Computed values

formula, space group, system, functional, remark, result
gas-phase reaction MoO2Br2 + Si(OH)2(OSiH3)2 → MoO(OSi(OH)(OSiH3)2)(OH)Br2, -, second reactant: a molecular model of a geminal silanol; surface modeled: silica, PBE0-D3(BJ)//ωB97X-D3(BJ), not checked against measurements, "activation enthalpy at 298 K (from separated reactants, singlet path) 49.9 kJ/mol"
"hydroxylated monoclinic HfO2(-111), with 2.3 terminal OH and 2.3 bridging OH per nm²", -, "band of the torsion of OH bonded to Hf (mixed with the Hf-O stretch of OH bonded to Hf; one mode per cell) at the reacting site before the step O-H* + SiMe3Cl → O-SiMe3* + HCl, 1.3 nm² cell", r2SCAN+rVV10, -, share of the named motion in the band 64 %
CF2 on the bare p(2×2)-reconstructed Si(100) surface with buckled dimers, -, "adsorbed without dissociation, 0.85/nm²", CCSD(T)-corrected RPA+rSE//r2SCAN+rVV10, not checked against measurements, adsorption energy (negative if bound) -2.43 eV
NiSc, "Pm-3m, cubic", -, LAK, not checked against measurements, ballistic conductance per area (across the (001) plane) 0.920 ×10¹⁵ S/m²; ballistic conductance per area (across the (110) plane) 1.05 ×10¹⁵ S/m²; ballistic conductance per area (across the (111) plane) 1.12 ×10¹⁵ S/m²; ballistic conductance per area (mean over all planes) 1.05 ×10¹⁵ S/m²
ruthenium monoaluminide, "Pm-3m, cubic", "substrate-free layer, 2.95 nm thick, parallel to the (110) plane, 14 atomic layers thick, top surface covered by an ordered hydrogen overlayer at 7.9 atoms nm⁻², T = 300 K, current ∥ [001], from atomic-sphere projections", DFT (r2SCAN), a slightly lower magnetic state may exist, "share of the ballistic conductance (on the adsorbed H) 0.1 %; share of the ballistic conductance (layer 1 from the top, Al/Ru) 5.6 %; share of the ballistic conductance (layer 2 from the top, Al/Ru) 5.9 %; share of the ballistic conductance (layer 3 from the top, Al/Ru) 7.2 %; share of the ballistic conductance (layer 4 from the top, Al/Ru) 7.2 %; share of the ballistic conductance (layer 5 from the top, Al/Ru) 7.5 %"
amorphous In-Ga-Zn oxide (In:Ga:Zn = 5:1:6), -, "Zn atom (bonded to 4 O; 3.50 Å from the defect) at an O vacancy holding one H (charge +1; as H on metal; the missing O was bonded to 1 In, 1 Ga and 2 Zn; nearest metals Zn at 1.9 Å, In at 2.0 Å, Ga at 2.9 Å, Zn at 3.5 Å and Zn at 3.6 Å)", DFT (r2SCAN), such values missed their lab check; a learned potential made the glass; includes a lasting rearrangement of the glass, quadrupole coupling C_Q of ⁶⁷Zn 25.9 MHz; field-gradient asymmetry η 0.35
a-InGaZnO (In:Ga:Zn = 1:1:2), -, "O atom (bonded to 2 In and 1 Ga at 1.83 to 2.16 Å), defect-free, melt-quenched sample 4", LAK on r2SCAN geometries, "such values missed their lab check; a learned potential made the glass; the sign means little, as η is near 1", quadrupole coupling C_Q of ¹⁷O -4.04 MHz
amorphous Al2O3 film surface with an areal OH density of 7.2/nm², -, "reaction [C4H12NSi]* + Ru(tmm)(CO)3 → [C4H12NSi]Ru(tmm)(CO)2* + CO (Ru(tmm)(CO)3 = tricarbonyl(trimethylenemethane)ruthenium) at a full inhibitor layer of bis(dimethylamino)dimethylsilane (bound by SiMe2(NMe2)2 + H* → SiC4H12N* + C2H7N; 1.8 per nm²), 1.11 nm² supercell", HSE06-D3(BJ)//r2SCAN+rVV10, not checked against measurements; one patch of a glass that a learned potential made; the slab has a lower form, reaction energy (from the separated reactants to the adsorbed products) 0.95 eV; reaction energy (from the separated reactants to the separated products) 0.95 eV
gaseous GeH2(vinyl)⁺, -, "singlet, cation of: dihydrido(vinyl)germanium", ωB97X-D3(BJ), -, Hirshfeld charge on the Ge atom 0.73 e; Hirshfeld charge on each lone H on the central Ge 0.03 e; Hirshfeld charge on the vinyl ligand 0.21 e
low-density a-InGaZnO4 (ρ = 4.75 g/cm³), -, "H atom (neighbours Ga at 1.56 Å (which has 3 O); nearest O at 2.70 and 2.84 Å) at an O vacancy holding one H (charge 0; as H on metal; the missing O was bonded to 2 In and 1 Ga; nearest metals Ga at 1.7 Å, In at 2.7 Å, Zn at 3.3 Å, Ga at 3.3 Å and In at 3.4 Å)", LAK on r2SCAN geometries, a learned potential made the glass, net s spin on the atom (in its PAW sphere) 0.001 electrons
molybdenum, "Im-3m, cubic", "substrate-free layer, 2.37 nm thick, parallel to the (100) plane, thickness of 15 atomic planes", PBEsol on rescaled r2SCAN geometries, this method missed its lab check on elements' work functions, work function 3.98 eV
amorphous In2O3, -, "O atom (bonded to 3 In; to 4 In without the defect; 2.78 Å from the defect) at an O vacancy holding two H (charge +2; as one H on metal and a hydroxyl; the missing O was bonded to 4 In; nearest metals In at 1.9 Å, In at 2.2 Å, In at 2.3 Å, In at 2.5 Å and In at 3.7 Å)", DFT (r2SCAN), "such values missed their lab check; a learned potential made the glass; the sign means little, as η is near 1", quadrupole coupling C_Q of ¹⁷O -3.79 MHz; field-gradient asymmetry η 0.93